Si junction formed by a 0.02 s drive-in at 1200 °C from a 35 nm layer with 5×10²⁰ cm⁻³ As into a background doping of 1×10¹⁷ cm⁻³ In by VASP (r2SCAN) with the Fermi model → junction movement during drive-in 6.43 nm, R$_{sh}$ 192 Ω/sq, profile abruptness at X$_j$ 0.717 nm/decade, active dopant concentration at the surface 16.6 10¹⁹ cm⁻³
20 nm of Si with 1×10²¹ cm⁻³ P on 1×10¹⁸ cm⁻³ B, after 0.001 s at 1170 °C by our DFT code (PBEsol) → junction movement during drive-in 2.36 nm, R$_{sh}$ 246 Ω/sq, profile abruptness at X$_j$ 0.353 nm/decade, active dopant concentration at the surface 34.4 10¹⁹ cm⁻³